Simulation summary

At the CCSD(T)//ωB97X-D3(BJ) level, the gas-phase ion-pair formation e⁻ + SbMe2(iPr) → SbMe(iPr)⁺ + CH3⁻ + e⁻ (remark: not checked against measurements) shows a thermodynamic energy threshold E_thr at 0 K of 9.74 eV. According to PBEsol + Boltzmann transport with a constant mean free path, Ta6S [P-1] (r2SCAN structure, axes a < c < b) (remark: the same calculation in r2SCAN missed its lab check; the mean Hall coefficient's sign depends on the scattering that is assumed) has an orientationally averaged weak-field ordinary Hall coefficient at 295 K of 0.731 ×10⁻¹⁰ m³/C.